Simulation summary

| Crystal | Space group | System | Theory | Remark | Result | lab value |
|---|---|---|---|---|---|---|
| tetragonal CsAgPo | P4/nmm, No. 129 | +3% (001) biaxial strain, out-of-plane dimension fixed | LDA | without LO-TO splitting | top zone-centre optical mode 89 cm-1 | - |
| tetragonal ScTi₂PdN | I4/mcm, No. 140 | - | PBEsol+DMFT | - | maximum long-time d-shell magnetic moment in the paramagnetic phase 0.161 μB; largest instantaneous d-shell magnetic moment 1.587 μB; mass enhancement m*/m 1.197 | - |
| rhombohedral FeHfF₆ | R3̄m, No. 166 | - | r2SCAN+rVV10 | - | total magnetic moment per atom 0.50 Bohr magnetons per atom | - |
| A-type Y₂O₃ | - | - | BEEF-vdW | - | calculated lowest direct bandgap 4.546 eV | Y2O3 (Ia-3): band gap = 5.6 eV (approximate) |
| hexagonal Ta₄C₂SiGe | P6̄m2, No. 187 | - | PET-OMat-S (machine-learned potential) | - | bulk modulus B0 209 GPa | - |
| tetragonal B₇N₅Sb₂ | I4̄m2, No. 119 | - | r²SCAN | - | volume 9.3 A^3/atom | - |
| rhombohedral InGaAl₃N₅ | R3m, No. 160 | - | r²SCAN | without LO-TO splitting | top zone-centre optical mode 852 cm-1 | - |
| CrMo3Ru2 | R-3m | -2.4% biaxial strain in the (11-20) plane | PBEsol | - | volume 14.0 A^3/atom | - |
| monoclinic Cd₂HgSeTe₂ | Cm, No. 8 | [001]–[010] shear strain: +3.38% | Stillinger-Weber (force field) | - | strain energy per atom 2.755 meV/atom; σ_shear 0.817 GPa | - |
| cubic MgTaZn₂ | Fm3̄m, No. 225 | - | HSE06 | - | enthalpy of formation 0.28 eV atom⁻¹ | - |
| tetragonal Cd₂Zn₃Te₅ | I4̄m2, No. 119 | [100]–[001] shear strain: +2.4% | HSE06 | - | mean distance to the closest neighbouring atom 2.699 angstrom; minimum distance from Zn to its nearest neighbors 2.665 angstrom; maximum first-shell Zn–neighbour separation r_max 2.691 angstrom | - |
| tetragonal PbSe₂ | I4/mcm, No. 140 | uniaxial strain ∥ [100]: -1.5% | PBEsol | - | volume 26.1 A^3/atom | - |
| BaZnAl3 | I4mm | - | HISS | - | volume 22.6 A^3/atom | - |
| tetragonal RhCu₂Al | I4/mmm, No. 139 | - | PBEsol | - | calculated electronic band gap 0.00 eV | - |
| tetragonal ScAlN₂ | P4̄m2, No. 115 | at a pressure of 3 GPa | PBEsol | - | calculated lowest direct bandgap 2.847 eV | - |
| cubic Cu₃N | - | - | PBEsol | - | frequency of the lowest Γ-point optical mode (negative values denote imaginary frequencies) 92.31 cm-1 | - |